DFT results

Task: estimate the r2SCAN meta-GGA result for the (10$\bar{1}$0) surface of Cu2 Ga1 Pt1 Sc4 (space group R$\bar{3}$m) (4.0 Å thick film).
Answer: ⟨d$_{NN}$⟩ 2.623 angstrom, slab thickness between the outermost nuclei 2.986 angstrom and minimum nearest-neighbour distance 2.541 angstrom

Q: What does PET-OMat-S (machine-learned potential) give for Sc8P2As2Bi3Sb (space group C2/m)?
A: The Hill-averaged shear modulus G$_{H}$ is 35.17 GPa, the Hill-averaged Young's modulus is 90.72 GPa, the maximum zone-centre phonon frequency ω$_{max}$ of the modelled cell is 283.3 cm^-1, the ΔH$_{mix}$ relative to Sc$_{4}$PAsBi$_{2}$ (Imma) and Sc$_{4}$PAsSb$_{2}$ (Imma) is -6.715 meV/atom, the Poisson's ratio ν$_{H}$ in the Hill approximation is 0.290 and the speed of sound (longitudinal, polycrystalline) is 4.484 km/s.

Q: What does HSE06 hybrid DFT give for the (001) surface of Cu1 Sc2 Se1 (space group Cmcm) (11.6 Å thick film)?
A: The vacuum work function is 3.22 eV.

Q: What does r2SCAN meta-GGA give for In5S8 (space group I-4m2)?
A: The unit-cell edge length a is 7.595 angstrom and the c lattice constant is 10.74 angstrom.

Q: What does PET-MAD-S 1.6 (machine-learned potential) give for the (010) surface of Cd1 Mg1 Se1 Te1 (space group Cc) (8.8 Å thick film)?
A: The surface energy is 0.36 J m⁻².

Task: estimate the HSE06 hybrid DFT result for a film, in (101) orientation, of Nb2 Pt1 (around 12 Å in thickness).
Answer: electronic density of states near the Fermi level (within about 0.2 eV) 0.805 states/eV per atom

Task: estimate the DFT (PBEsol) result for B2 Fe1 Ni3 (space group C2).
Answer: ΔE$_{f}$ -0.33 eV atom⁻¹

Q: What does r2SCAN+rVV10 give for Ta substituting for Hf in HfMn2Ga5 (space group C2/m) (1 in 4) (remark: doubtful: it includes the strain energy of another functional's geometry)?
A: The substitution energy is 1.22 eV.